beta-gold monoselenide (C2/m), holes / HSE06 + spin-orbit coupling / highest power factor over relaxation time (300 K) 10 ×10¹⁰ W/(m K² s) / highest power factor over relaxation time (600 K) 29 ×10¹⁰ W/(m K² s) / highest power factor over relaxation time (900 K) 48 ×10¹⁰ W/(m K² s)
Ir₄LaB₄ (P4₂/n), conduction-band electrons / HSE06 + spin-orbit coupling / Seebeck coefficient at 900 K (doping 1e+18 per cm³) 13 μV/K / Seebeck coefficient at 900 K (doping 1e+19 per cm³) 13 μV/K / Seebeck coefficient at 900 K (doping 1e+20 per cm³) 13 μV/K / Seebeck coefficient at 900 K (doping 1e+21 per cm³) 14 μV/K
AgGa2AsSe2 (I-4m2) / r2SCAN+rVV10 / nearest neighbours (Ga–As) 2.43 Å / nearest neighbours (Ga–Se) 2.44 Å / nearest neighbours (Ag–Se) 2.63 Å
Ba2FeNbO6 (Fm-3m), at 300 K / r2SCAN+U / lattice thermal conductivity 6.1 W/(m K) / isotopically pure lattice thermal conductivity 6.1 W/(m K) / lattice thermal conductivity in 100 nm grains 4.6 W/(m K) / lattice thermal diffusivity 2.4 mm²/s / isochoric heat capacity 2.55 MJ/(m³ K) / heat capacity weighted anharmonic linewidth percent of frequency 2.5